Simulation summary

Formula; Symmetry; Case; Theory; Remark; Result
cubic Al3Sc (scandium trialuminide); Pm-3m, cubic; substrate-free layer, 1.89 nm thick, parallel to the (111) plane, 8 atomic layers thick, top surface covered by an ordered hydrogen overlayer at 3.5 atoms nm⁻², T = 300 K, current ∥ [10-1]; PBEsol on rescaled r2SCAN geometries; not checked against measurements; "ballistic conductance per width G/W at -0.2 eV relative to the Fermi level 9.84 G₀/nm; ballistic conductance per width G/W at -0.1 eV relative to the Fermi level 8.83 G₀/nm; ballistic conductance per width G/W at +0.1 eV relative to the Fermi level 9.11 G₀/nm; ballistic conductance per width G/W at +0.2 eV relative to the Fermi level 9.05 G₀/nm"
Zr3In; Pm-3m; r2SCAN structure; LAK + Boltzmann transport with a constant mean free path; the same calculation in r2SCAN missed its lab check; "effective carrier density derived from the magnitude of the averaged Hall coefficient at 295 K 1.69 ×10²² cm⁻³; Hall mobility per nm of mean free path at 295 K 2.48 cm² V⁻¹ s⁻¹"